* Ni12AlB5 (Immm, No. 71): r²SCAN average QTAIM charge of Ni -0.09 e, average QTAIM charge of Al 2.03 e, average QTAIM charge of B -0.18 e